| Compound | Symmetry | Case | Theory | Formation energy [eV] |
|---|---|---|---|---|
| TiNbWN3 | P-6 | neutral nitrogen vacancy, 36-atom host supercell, chemical potentials taken from the elemental phases | PET-MAD-S 1.6 (machine-learned potential) | 3.22 |
| Y2Sc2In3N7 | R3m | neutral scandium-on-yttrium antisite (site 1 of 2), 42-atom host supercell, chemical potentials taken from the elemental phases | r²SCAN+rVV10 | -0.37 |